DFT results

| Formula | System | Functional | Remark | Result |
|---|---|---|---|---|
| amorphous HfO2 with 6.7 OH per nm² | trimethylgallium adsorbed on a full inhibitor layer of (dimethylamino)trimethylsilane (bound by SiMe3(NMe2) + H* → SiC3H9* + C2H7N; 2.5 per nm²), 1.19 nm² cell | transition-state theory on HSE06-D3(BJ)//r2SCAN+rVV10 | not checked against measurements; one patch of a glass that a learned potential made; with estimated vibrations | lg(k_des/s⁻¹), molecular desorption, T = 150 °C 10.6; lg(k_des/s⁻¹), molecular desorption, T = 250 °C 12.5 |
| clean (110) surface of molybdenum | MoF6 adsorbed on a full inhibitor layer of aniline (bound by aniline → C6H6N* + ½ H2; 2.6 per nm²), 1.54 nm² cell, gas at 10 Pa | transition-state theory on optB88-vdW//r2SCAN+rVV10 | not checked against measurements; each molecule is taken to wait as the bound ion; the adsorbed precursor is ionized, so this holds only at about one per cell; with estimated vibrations | log₁₀ of the equilibrium fractional surface coverage of the undissociated molecule at 400 °C, reactions excluded 0.0 |
| hydroxylated hexagonal La₂O₃(0001) (10.0 OH/nm²) | reaction O-H* + HfCl4 → O-HfCl3* + HCl at a full inhibitor layer of butanethiol (bound by BuSH + OH* → C4H9S* + H2O; 5.8 per nm²), less one molecule per cell,, 1.20 nm² cell | ωB97M-V//r2SCAN+rVV10 | not checked against measurements; from a constrained structure, not a true saddle; the slab has a lower form; the surface has many forms, and lower ones may exist; the true top may be higher | ETS relative to the separated reactants -0.05 eV; surface reaction barrier starting from the adsorbed state 0.60 eV; ΔE‡ shift of the TS level by the inhibitor (inhibited − uninhibited, best site on each) 2.58 eV |
| H-terminated Si₀.₅Ge₀.₅(100)-(2×1) (one H per dimer atom) | reaction MoOCl4 → MoCl4* + O*, 1.22 nm² cell | r2SCAN+rVV10 | one random arrangement of the alloy; other bonds change too | dTS(O–Si) of the bond formed in the reaction 1.77 angstrom; dTS(Si–Ge) of the bond cleaved in the reaction 2.81 angstrom; minimum possible magnitude of the transition state's imaginary frequency 135 cm-1; ZPE correction to the transition-state energy, relative to the separated reactants -0.02 eV |
| amorphous Al₂O₃ slab terminated by 7.2 F per nm² | bis(cyclopentadienyl)ruthenium adsorbed, 1.11 nm² cell, gas at 10 Pa | transition-state theory on r2SCAN+rVV10 | not checked against measurements; one patch of a glass that a learned potential made; the slab has a lower form | log₁₀ of the equilibrium fractional surface coverage of the undissociated molecule at 250 °C, reactions excluded -3.7 |
| amorphous SiO₂ after drying, with exposed, strained Si and a free OH coverage of 1.4 per nm² | reaction [C2H6N]* + Ru(EtCp)2 → EtCp* + [C2H6N]Ru(EtCp) (Ru(EtCp)2 = bis(ethylcyclopentadienyl)ruthenium) at a full inhibitor layer of (dimethylamino)trimethylsilane (bound by SiMe3(NMe2) → SiC3H9* + C2H6N*; 0.7 per nm²), 1.45 nm² cell, gas at 10 Pa | transition-state theory on HSE06-D3(BJ)//r2SCAN+rVV10 | not checked against measurements; a higher saddle may lie on the way; from a constrained structure, not a true saddle; one patch of a glass that a learned potential made; the slab has a lower form; with estimated vibrations | log10 of net reaction events per site per second at 150 °C, disregarding competing reactions -47.7; log10 of net reaction events per site per second at 250 °C, disregarding competing reactions -39.2; log10 of net reaction events per site per second at 350 °C, disregarding competing reactions -33.4 |
| clean TiSi₂(001) with the C54 structure | reaction Ru(C6H6)(chd) → Ru(C6H6)* + chd* (Ru(C6H6)(chd) = (benzene)(1,3-cyclohexadiene)ruthenium), 1.57 nm² cell, gas at 10 Pa | transition-state theory on rev-vdW-DF2//r2SCAN+rVV10 | this method missed its lab check on sticking probabilities; from a constrained structure, not a true saddle; its electronic state is in doubt; other bonds change too; the adsorbed molecule has a nearly broken bond; the slab has a lower form; with estimated vibrations | log10 of net reaction events per site per second at 150 °C, disregarding competing reactions 3.6; log10 of net reaction events per site per second at 250 °C, disregarding competing reactions 4.1; log10 of net reaction events per site per second at 350 °C, disregarding competing reactions 4.1; log10 of net reaction events per site per second at 450 °C, disregarding competing reactions 4.1 |
| clean (111) surface of copper | reaction HfCl4 → HfCl3* + Cl* at a full inhibitor layer of FC6H4NH2 (bound by FC6H4NH2 → C6H5NF* + ½ H2; 5.4 per nm²), less one molecule per cell,, 1.48 nm² cell | rev-vdW-DF2//r2SCAN+rVV10 | not checked against measurements; the inhibitors move aside, over an unknown barrier | energy of the adsorbed products relative to the separated reactants 0.56 eV |
| clean TiN (100) facet | reaction NiCp2 → C10H9Ni* + H* (by C-H scission, with the H going to the surface's N; NiCp2 = bis(cyclopentadienyl)nickel), 1.16 nm² cell | RPBE//r2SCAN+rVV10 | not checked against measurements | energy of the adsorbed products relative to the separated reactants 0.99 eV |
| amorphous-like RuO₂ layer on Ru(0001) with 3.8 surface OH per nm² (modelling Ru's native oxide) | reaction [C4H9O3P]H* + Ru(EtCp)2 → [C4H9O3P]Ru(EtCp)* + EtCpH (Ru(EtCp)2 = bis(ethylcyclopentadienyl)ruthenium) at a full inhibitor layer of butylphosphonic acid (bound by BuPO3H2 + OH* → PC4H10O3* + H2O; 3.8 per nm²), less one molecule per cell,, 1.57 nm² cell, gas at 10 Pa | transition-state theory on rev-vdW-DF2//r2SCAN+rVV10 | not checked against measurements; from a constrained structure, not a true saddle; its electronic state is in doubt; one patch of a glass that a learned potential made; the reference layer relaxed to a lower form; with estimated vibrations | log10 of net reaction events per site per second at 150 °C, disregarding competing reactions -18.8; log10 of net reaction events per site per second at 250 °C, disregarding competing reactions -15.4; log10 of net reaction events per site per second at 350 °C, disregarding competing reactions -13.0 |
| (2×1)-reconstructed Si(100) with each dimer capped by one OH and one H (OH groups all on the same side of the row) | reaction Si-H* + Ru(dmbd)(CO)3 → Si-Ru(CO)3(dmbd·H)* (Ru(dmbd)(CO)3 = tricarbonyl(2,3-dimethylbutadiene)ruthenium), 1.18 nm² cell | optB88-vdW//r2SCAN+rVV10 | not checked against measurements | energy of the adsorbed products relative to the separated reactants -0.51 eV |
| amorphous WO3 with 4.1 OH per nm² (a model of tungsten's native oxide), carrying the product of O-H* + RuCpEt(CO)2 → O-Ru(C5H5)(CO)2* + C2H6 | reaction Ru(C5H5)(CO)2* + H2 → RuH(CO)2* + CpH, 1.46 nm² cell, gas at 10 Pa | transition-state theory on ωB97M-V//r2SCAN+rVV10 | not checked against measurements; a lower path may exist; one patch of a glass that a learned potential made; other bonds change too; the precursor's own reaction is doubtful | log10 of net reaction events per site per second at 150 °C, disregarding competing reactions -14.8; log10 of net reaction events per site per second at 250 °C, disregarding competing reactions -11.0; log10 of net reaction events per site per second at 350 °C, disregarding competing reactions -8.4; log10 of net reaction events per site per second at 450 °C, disregarding competing reactions -6.5 |
| clean (110) surface of tungsten | reaction HfCl4 → HfCl3* + Cl* at a full inhibitor layer of 1,2-ethanedithiol (bound by ethanedithiol → C2H5S2* + ½ H2; 3.4 per nm²), less one molecule per cell,, 1.48 nm² cell | r2SCAN+rVV10 | not checked against measurements | energy of the adsorbed products relative to the separated reactants -2.27 eV |
| amorphous TiO₂ with 4.1 OH·nm⁻² following the surface reaction O-H* + Ru(cymene)(chd) → O-Ru(cymene)(chd·H)* | reaction Ru(cymene)(chd·H)* + H2 → RuH(cymene)* + chd·H2, 1.46 nm² cell, gas at 10 Pa | transition-state theory on rev-vdW-DF2//r2SCAN+rVV10 | not checked against measurements; one patch of a glass that a learned potential made | Arrhenius-form activation energy for release of the gaseous product from the surface at 250 °C 0.71 eV; log10[k_des(product) (s⁻¹)] at 250 °C 10.1 |
| clean CoSi₂(111) surface with Si-Co-Si trilayer termination | reaction Hf(NMe2)4 → Hf(NMe2)3* + NMe2* (Hf(NMe2)4 = tetrakis(dimethylamido)hafnium) at a full inhibitor layer of butanethiol (bound by BuSH → C4H9S* + H*; 3.6 per nm²), 1.10 nm² cell, gas at 10 Pa | transition-state theory on optB88-vdW//r2SCAN+rVV10 | not checked against measurements; a surface atom is drawn up, over an unknown barrier; from a constrained structure, not a true saddle; the final products' energy is unknown; with estimated vibrations | log10 of net reaction events per site per second at 150 °C, disregarding competing reactions -59.3; log10 of net reaction events per site per second at 250 °C, disregarding competing reactions -49.5; log10 of net reaction events per site per second at 350 °C, disregarding competing reactions -42.8 |
| AlN(0001), with NH2 on three in four of the top Al atoms and NH3 on the rest, carrying the product of N-H* + Mo(NMe2)4 → N-Mo(NMe2)3* + HNMe2 | reaction Mo(NMe2)3* + H2 → MoH(NMe2)2* + HNMe2, 1.00 nm² cell | HSE06-D3(BJ)//r2SCAN+rVV10 | not checked against measurements; the gaseous product is hardly bound there; the polar slab has an unscreened field; the precursor's own reaction is doubtful; the reference surface relaxed to a lower form | energy of the adsorbed products relative to the separated reactants 0.42 eV |
| clean distorted cubic-phase TaN(100) | MoCl5 adsorbed on a full inhibitor layer of 3-hexyne (bound by hexyne → C6H9* + ½ H2; 3.2 per nm²), less one molecule per cell,, 1.54 nm² cell, gas at 10 Pa | transition-state theory on r2SCAN+rVV10 | not checked against measurements; its electronic state is in doubt; the ideal slab's distortion is peculiar to this cell; with estimated vibrations | log₁₀ of the equilibrium fractional surface coverage of the undissociated molecule at 400 °C, reactions excluded 0.0 |
| WO₃ (amorphous, OH: 4.1 nm⁻², W native oxide model) vs SiO₂ (amorphous, OH: 4.1 nm⁻²) | initial uptake of tricarbonyl(1,3-cyclohexadiene)ruthenium with no inhibitor, precursor at 10 Pa | transition-state theory on HSE06-D3(BJ)//r2SCAN+rVV10 (no better than guessing on published processes) | r2SCAN+rVV10 missed its lab check on sticking probabilities; first steps on ideal surfaces, not a film's selectivity; one patch of a glass that a learned potential made; the limits are for a further step that takes 1 s or no time; the slab has a lower form; this approach missed its lab check on selectivity; uptake on SiO2 may be too low; uptake on oxidised W may be too high | lower bound on log10 of the oxidized W:SiO₂ uptake-rate ratio at 150 °C -5.0; lower bound on log10 of the oxidized W:SiO₂ uptake-rate ratio at 250 °C -6.5; lower bound on log10 of the oxidized W:SiO₂ uptake-rate ratio at 350 °C -7.3; upper estimate of the log10 relative uptake rate, surface-oxidized W versus SiO₂, at 150 °C 8.4; upper estimate of the log10 relative uptake rate, surface-oxidized W versus SiO₂, at 250 °C 7.5; upper estimate of the log10 relative uptake rate, surface-oxidized W versus SiO₂, at 350 °C 6.0 |
| clean (0001) surface of ruthenium | reaction Ru(tmm)(CO)3 → Ru(tmm)(CO)2* + CO* (Ru(tmm)(CO)3 = tricarbonyl(trimethylenemethane)ruthenium) at a full inhibitor layer of acetone (bound by acetone → C3H5O* + ½ H2; 4.4 per nm²), 1.57 nm² cell | rev-vdW-DF2//r2SCAN+rVV10 | not checked against measurements; the inhibitors move aside, over an unknown barrier | energy of the adsorbed products relative to the separated reactants -1.89 eV |
| amorphous MoO3 with 4.1 OH per nm² (a model of molybdenum's native oxide) | reaction BuPO3H2* → BuPO3H2 at a full inhibitor layer of butylphosphonic acid (bound by BuPO3H2 + OH* → PC4H10O3* + H2O; 3.4 per nm²), 1.46 nm² cell | r2SCAN+rVV10 | this method missed its lab check on layers' densities and losses; from a constrained structure, not a true saddle; one patch of a glass that a learned potential made | kinetic barrier 1.42 eV |
| β-Si3N4(0001) with 6.0 OH and 6.0 NH per nm², carrying the product of O-H* + Ru(EtCp)(dmpd) → O-Ru(EtCp)* + Hdmpd | reaction Ru(EtCp)* + H2 → RuH* + EtCpH, 1.50 nm² cell | optB88-vdW//r2SCAN+rVV10 | not checked against measurements; a lower path may exist; includes a rearrangement of the surface; the reference surface relaxed to a lower form; the slab has a lower form | surface reaction barrier starting from the adsorbed state 1.44 eV |
| Ru(0001) (bare) vs. β-Si₃N₄(0001) (OH: 6.0 nm⁻², NH: 6.0 nm⁻²) | initial uptake of tris(acetylacetonato)ruthenium with no inhibitor, precursor at 10 Pa | transition-state theory on rev-vdW-DF2//r2SCAN+rVV10 (no better than guessing on published processes) | this method missed its lab check on sticking probabilities; first steps on ideal surfaces, not a film's selectivity; the slab has a lower form; this approach missed its lab check on selectivity; uptake on Ru(0001) may be too high; uptake on hydroxylated Si3N4 may be too high | orders of magnitude in uptake-rate ratio, Ru(0001) over hydroxylated Si₃N₄, at 150 °C 12.8; orders of magnitude in uptake-rate ratio, Ru(0001) over hydroxylated Si₃N₄, at 250 °C 11.9; orders of magnitude in uptake-rate ratio, Ru(0001) over hydroxylated Si₃N₄, at 350 °C 11.2 |
| clean (111) surface of rhodium | tetrakis(dimethylamido)hafnium adsorbed on a full inhibitor layer of butanethiol (bound by BuSH → C4H9S* + ½ H2; 7.0 per nm²), less one molecule per cell,, 0.99 nm² cell | rev-vdW-DF2//r2SCAN+rVV10 | not checked against measurements; its electronic state is in doubt; r2SCAN+rVV10's magnetism here may be an artefact; the reference layer relaxed to a lower form | molecular adsorption energy (negative if bound) -0.58 eV |
| amorphous Ta₂O₅ (4.7 OH/nm²) after O-H* + RuCp2 → O-Ru(C₅H₅)* + CpH | reaction Ru(C5H5)* + H2 → RuH(C5H5)* + H* (with that H on an atom that held the fragment), 1.27 nm² cell | r2SCAN+rVV10 | one patch of a glass that a learned potential made; the slab has a lower form | dTS(H–O) of the bond formed in the reaction 1.15 angstrom; dTS(Ru–H) of the bond formed in the reaction 1.71 angstrom; transition-state distance of the cleaved H-H bond 1.18 angstrom; minimum possible magnitude of the transition state's imaginary frequency 811 cm-1; ZPE correction to the transition-state energy, relative to the separated reactants 0.09 eV |
| bare Mo(110) versus amorphous HfO2 with 6.7 OH per nm² | initial uptake of tricarbonyl(cycloheptatriene)molybdenum with no inhibitor, precursor at 10 Pa | transition-state theory on optB88-vdW//r2SCAN+rVV10 (no better than guessing on published processes) | r2SCAN+rVV10 missed its lab check on sticking probabilities; first steps on ideal surfaces, not a film's selectivity; one patch of a glass that a learned potential made; this approach missed its lab check on selectivity; uptake on HfO2 may be too low; uptake on Mo(110) may be too high | base-10 logarithm of the uptake rate on Mo(110) relative to HfO₂ at 150 °C 12.1; base-10 logarithm of the uptake rate on Mo(110) relative to HfO₂ at 250 °C 11.6; base-10 logarithm of the uptake rate on Mo(110) relative to HfO₂ at 350 °C 10.7 |
| wurtzite CoO(0001) with 5.7 bridging OH per nm² (a model of cobalt's native oxide), carrying the product of MoOF4 → MoOF3* + F* | H2 adsorbed, 1.40 nm² cell | HSE06-D3(BJ)//r2SCAN+rVV10 | not checked against measurements; the precursor's own reaction is doubtful | molecular adsorption energy (negative if bound) -0.11 eV |